According to r2SCAN, B2O3 [R-3c] (+3% biaxial strain in the (0001) plane) has an electron effective mass of 0.62 m0.

According to PBEsol, ordered Si<sub>0.5</sub>Ge<sub>2.5</sub>N<sub>4</sub> [I-4] (biaxially strained by +1.5% in the (001) plane, cell otherwise fixed) has an electron effective mass of 0.23 m0.

At the PBE level, HfTiV4H8 [I-4] (at 8 GPa) shows a calculated bandgap of 0.00 eV.

At the WC level, Si<sub>6</sub>TiWZr [P2] (remark: doubtful: it includes the strain energy of another functional's geometry) shows a formation energy from the elements of -0.54 eV atom⁻¹.